## YCoGa5 [P4/mmm]
PBEsol results
average DOS within approximately ±0.4 eV of the Fermi level: 0.340 states/eV per atom

## L12 PdNi3 [Pm-3m], Au substituting for Ni, 16.7% Au
PBEsol results
average DOS within approximately ±0.4 eV of the Fermi level: 1.473 states/eV per atom
spin polarization near EF: -62.05 %
M_tot per cell: 3.809 Bohr magnetons
largest local spin magnetic moment μ_spin: 0.795 Bohr magnetons

## IrRhPd2(010) [C2/m], d_slab = 6.8 Å
PET-OMAD-S (machine-learned potential) results
surface energy: 2.3 J m⁻²

## TaSn2S3Se3, freestanding sheet
r2SCAN results
remark: doubtful
work function Φ: 5.5 eV

## PbCdSeTe [R3m], (11-20) surface, 6.4 Å film
r2SCAN+rVV10 results
ionization energy: 5.1 eV

## PdPtTe2Se2 [P3m1], neutral platinum vacancy defect (Vac(Pt)), 24-site supercell
PBE results
average DOS within approximately ±0.4 eV of the Fermi level: 0.414 states/eV per atom

## NbWSe2Te2 [P-6m2]
rVV10 results
a: 3.502 Å
lattice constant c: 13.88 Å

## rock-salt tin(II) selenide
LDA (VWN) results
computed band gap: 0.0 eV
experiment: SnSe (B29, Pnma): band gap = 0.88 eV

## W4S3Se3Te2 [P3m1], Sb substituting for Te (site 1 of 2), 1 in 6
r2SCAN+D3(BJ) results
remark: doubtful: the moment doesn't fit the electron count, so bands are partly filled on this k-mesh
computed max. energy gap near EF: 0.373 eV
computed occupied-unoccupied gap: 0.000 eV

## MoSSe [Cm], sheet, 1 layer
HSE06@PBE results
computed minimum direct energy gap: 2.166 eV

## Mg2SnCdSe4 [P4/mmm]
PBEsol results
average DOS within approximately ±0.4 eV of the Fermi level: 0.113 states/eV per atom

## Fe2O3 (iron sesquioxide) [R-3c]
LDA results
a: 4.664 Å
lattice constant c: 13.13 Å